DFT results

At the r2SCAN level, orthorhombic NbRuAl (space group Cmcm, no. 63) shows an electron-phonon coupling parameter of 0.702 and an average distance an electron travels between collisions at 300 K of 4.452 nm. At the r2SCAN level, orthorhombic TaRuAgNi (space group Pmmm, no. 47) shows an electron-phonon coupling parameter of 0.097 and an average distance an electron travels between collisions at 300 K of 30.84 nm. According to PBEsol, cubic NbO (space group Pm-3m, no. 221) (under 10 GPa pressure) has an electron-phonon coupling parameter of 0.448 and an average distance an electron travels between collisions at 300 K of 9.967 nm. At the r2SCAN level, orthorhombic TaNb2Al9 (space group Fmmm, no. 69) (remark: doubtful) shows an electron-phonon coupling parameter of 0.099 and an average distance an electron travels between collisions at 300 K of 40.10 nm. According to PBEsol, orthorhombic ordered Zr0.25Ti0.75C (space group Pmmm, no. 47) has an electron-phonon coupling parameter of 0.220 and an average distance an electron travels between collisions at 300 K of 17.20 nm. At the PBEsol level, cubic BaSrMg (space group F-43m, no. 216) (remark: doubtful: two programs disagree under PBEsol) shows an electron-phonon coupling parameter of 0.473. According to r2SCAN, orthorhombic AuPt (space group Pmmn, no. 59) has an electron-phonon coupling parameter of 0.392 and an average distance an electron travels between collisions at 300 K of 11.02 nm. At the r2SCAN level, monoclinic Pd2B (space group C2/m, no. 12) shows an electron-phonon coupling parameter of 0.442 and an average distance an electron travels between collisions at 300 K of 7.361 nm. At the r2SCAN level, SrZnGa2Sn (space group Imm2) shows an electron-phonon coupling parameter of 0.451 and an average distance an electron travels between collisions at 300 K of 8.390 nm. At the r2SCAN level, orthorhombic SrCaAuCu (space group Amm2, no. 38) shows an electron-phonon coupling parameter of 0.259 and an average distance an electron travels between collisions at 300 K of 11.14 nm. At the PBEsol level, cubic ordered Ba0.5Sr0.5 (space group Fd-3m, no. 227) shows an electron-phonon coupling parameter of 0.481 and an average distance an electron travels between collisions at 300 K of 5.297 nm. At the r2SCAN level, tetragonal ordered Zr0.25Ti0.75Au (space group P4mm, no. 99) (remark: doubtful) shows an electron-phonon coupling parameter of 0.279.